DFT results

## B6P2AsSb3 (P3m1), -2.4% biaxial strain in the (10-10) plane
DFT-r2SCAN results
lowest optical phonon at the zone centre (negative if imaginary): 65.59 cm⁻¹